Tricarbonyl(trimethylenemethane)ruthenium adsorbed on a full inhibitor layer of hexanethiol (bound by HexSH → C6H13S* + ½ H2; 5.7 per nm²), less one molecule per cell, on clean Ru(0001) (supercell area of 1.57 nm²) was studied in rev-vdW-DF2//r2SCAN+rVV10 (remark: not checked against measurements), where its molecular adsorption energy (negative if bound) equals -0.50 eV.

Within TASK on r2SCAN geometries, Si (Fd-3m) with Sb on 0.781% of the Si sites (3.9×10²⁰ cm⁻³) (periodic array of neutral dopants, at the undoped r2SCAN lattice, no spin-orbit coupling) (remark: not checked against measurements) is found to have a Fermi level position above the CBM of 0.166 eV.

Within r2SCAN ΔSCF on r2SCAN+rVV10 geometries, a surface O atom (bonded to Si, and to In of the adsorbate; accepting an H bond from O; 0.3 Å below the adsorbate-free surface's top heavy atom) beside the adsorbed product of the step O-InMe2* + O3 → O-InMe(CH2-OOOH)* (earlier: InMe3 binds at O-H and loses Me as CH4) on α-cristobalite SiO2(101) with 4.9 single silanols per nm² (coverage 0.61 per nm²) (remark: its lab check passed, but had no case like this; the product may have lower forms) is found to have an O 1s binding energy (referenced to the vacuum level of the adsorbate-free surface, calibrated to one measured line) of 536.50 eV, a XPS chemical shift of O 1s from the substrate component of -1.47 eV, a ΔBE_initial(O 1s) vs. substrate peak of -0.88 eV and a final-state contribution to the O 1s core-level shift relative to the substrate peak of -0.59 eV.

Within r2SCAN+rVV10, Sr-site-substituted SrTiO3 in the perovskite structure (3 Ba per 4 f.u.) (lowest arrangement found, (001) film clamped to the lattice of LaNiO3, space group P4mm, pseudocubic axes a ≤ b) (remark: not checked against measurements; for one orientation of the dopants) is found to have a unit cell parameter a of 3.806 Å, a cell parameter along the b axis of 3.806 Å, a lattice parameter c of 4.315 Å, a volume per f.u. of 62.50 Å^3 and an average cation–anion–cation bond angle between linked octahedra of 169.0 °.

Within r²SCAN, an ordered alloy with Se on 1 of 16 Si sites in Si (Fd-3m) (neutral Si15Se supercell, space group F-43m, uniaxial tension along [111], all other stress components relaxed) (remark: the structure may change to another form before the highest stress) is found to have a Si-Se bond length (most elongated bond of this type) under a tensile strain of 4.4% of 3.456 Å, a Si-Se bond length (most elongated bond of this type) under a tensile strain of 4.7% of 3.476 Å, a Si-Se bond length (most elongated bond of this type) under a tensile strain of 5% of 3.477 Å, a Si-Se bond length (most elongated bond of this type) under a tensile strain of 7.5% of 3.608 Å, a Si-Se bond length (most elongated bond of this type) under a tensile strain of 10% of 3.745 Å and a Si-Se bond length (most elongated bond of this type) under a tensile strain of 12.5% of 3.892 Å.

Within ωB97M-V//PBE0-D3(BJ), the gas-phase reaction TiCl3 → TiCl2 + Cl is found to have a bond dissociation enthalpy (BDE) at 298 K of 426.6 kJ/mol, a reaction Gibbs free energy at 298 K and 1 bar of 387 kJ/mol, a reaction Gibbs free energy at 500 K and 1 bar of 359 kJ/mol and a reaction Gibbs free energy at 700 K and 1 bar of 332 kJ/mol.

An O atom (bonded to 1 In and 3 Zn; 2.86 Å from the defect) at an O vacancy holding one H (charge +1; as H on metal; the missing O was bonded to 4 Zn; nearest metals Zn at 2.1 Å, Zn at 2.3 Å, Zn at 2.4 Å, Zn at 2.6 Å and Zn at 3.3 Å) in amorphous InGaZnO_x (In/Ga/Zn molar ratio 1/1/4) was studied in r²SCAN (remark: such values missed their lab check; a learned potential made the glass; includes a lasting rearrangement of the glass), where its ¹⁷O quadrupole coupling constant (C_Q) equals 2.29 MHz and its quadrupolar asymmetry equals 0.44.

The point defect Au_i in β-Si3N4 (spin magnetic moments of 1 and 0 μB in charge states 0 and -1, respectively) was studied in HSE06 (remark: such energies were too low in their lab check), where its Eem^vert (e⁻ capture, initial q = 0) equals 1.44 eV, its Franck-Condon photoionization energy for electron release from charge -1 equals 3.14 eV, its vertical emission energy for radiative hole capture at charge state -1 equals 2.62 eV and its vertical optical ionization energy, hole to the valence band, initial charge state 0 equals 4.33 eV.

a 4-atom Ni cluster on the hydroxylated α-Al2O3(0001) surface (bridging OH density 15.3 nm⁻²) (putative global minimum, unreacted with the surface) was studied in rev-vdW-DF2 (remark: the same calculation in r2SCAN+rVV10 missed its lab check; may include a change of the surface itself; the program warned about an electronic state; a cluster changed between flat and heaped in this method; the flat form isn't level), where its average energy per atom needed to remove all atoms of the cluster from the surface to vacuum as free atoms equals 2.67 eV.

Within r2SCAN + transition-state theory, oxygen vacancy in amorphous mixed Ga–Zn oxide, metal ratio Ga:Zn = 2:1 (remark: a learned potential made the glass; not checked against measurements) is found to have a sample-to-sample standard deviation of the diffusion activation energy, charge +2, 100–400 °C of 0.28 eV.

the exchange reaction RhF6(g) + SiH2Cl2(g) → RhHF5(g) + SiHCl2F(g) was studied in ωB97X-D3(BJ), where its interatomic distance R(Si-F) of the newly created bond in the second product equals 1.59 Å, its second-product Mayer bond order for the newly created Si–F bond equals 1.15 and its partial atomic charge of silicon in the second product (Hirshfeld method) equals 0.43 e.

The initial uptake of tricarbonyl(trimethylenemethane)ruthenium after the inhibitor acetylacetone (enol) (100 Pa; a full layer wherever it stays) on natively oxidized Cu (modeled by Cu2O(100), 5.6 μ-OH/nm²) vs amorphous SiO2 (4.1 OH/nm²) (under 10 Pa of precursor) was studied in transition-state theory on rev-vdW-DF2//r2SCAN+rVV10 (no better than guessing on published processes) (remark: this method missed its lab check on sticking probabilities; first steps on ideal surfaces, not a film's selectivity; one patch of a glass that a learned potential made; the reference surface relaxed to a lower form; the slab has a lower form; this approach missed its lab check on selectivity; uptake on oxidised Cu is rough), where its decades of uptake selectivity, oxidised Cu over SiO2, at 150 °C equals -19.0.